Simulation summary

CaCu5-type LaNi5 (P6/mmm) / r2SCAN meta-GGA / magnetic moment 0.27 μ_B/atom
Mn2FeZnC (P4/mmm) / PBEsol+SOC / magnetic moment 1.16 μ_B/atom
CsCl-type CoSi, -1.5% biaxial strain in the (001) plane / DFT (PBEsol) / magnetic moment 0.24 μ_B/atom
Ti2Fe2Ir2SnAl (P-4m2), -3% uniaxial strain along [110] / AM05 / magnetic moment 0.13 μ_B/atom
AgMn2GaSe4 (I-42m), on the lattice of AgZn2GaSe4 / HSE06 hybrid DFT / magnetic moment 1.25 μ_B/atom
Li2MnSiSe4 (I-42m), +1.5% biaxial strain in the (001) plane / DFT (PBEsol) / magnetic moment 0.62 μ_B/atom
VMn2Ge (P4/mmm) / DFT-LDA / magnetic moment 0.21 μ_B/atom
DyPtPb (F-43m) / PBEsol+U (remark: not the ground state; doubtful: the cells may be in different spin or electronic states, so their differences needn't come from the stated change) / magnetic moment 1.59 μ_B/atom
TaTi2O6 (P312) / HSE06 hybrid DFT / magnetic moment 0.11 μ_B/atom
Cr2Co3Ir3 (Fmmm) / r2SCAN meta-GGA (remark: doubtful) / magnetic moment 0.11 μ_B/atom
Mn4Co3Fe (P4/mmm) / DFT-LDA / magnetic moment 1.82 μ_B/atom
Ba2FeCoO6 (Fm-3m) / PBEsol+SOC / magnetic moment 0.63 μ_B/atom